Computed values

Q: What does derived from AMSET without the carriers' screening of phonons (r²SCAN's bands fitted to HSE06's, with spin-orbit coupling), and from the phonons' Boltzmann equation (r²SCAN) give for half-Heusler NbCoSn?
A: The peak figure of merit with electrons at 600 K for the lattice scaled from 300 K is 0.237.

Q: What does derived from AMSET without the carriers' screening of phonons (r²SCAN's bands fitted to HSE06's, with spin-orbit coupling), and from the phonons' Boltzmann equation (r²SCAN) give for La3Au3Sb4 (I-43d)?
A: The peak figure of merit with electrons at 600 K for the lattice scaled from 300 K is 1.50.

Task: estimate the derived from AMSET without the carriers' screening of phonons (r²SCAN's bands fitted to HSE06's, with spin-orbit coupling), and from the phonons' Boltzmann equation (r²SCAN) result for Cd5Te4S (I-4) (temperature: 300).
Answer: peak figure of merit with electrons at 600 K for the lattice scaled from 300 K 0.128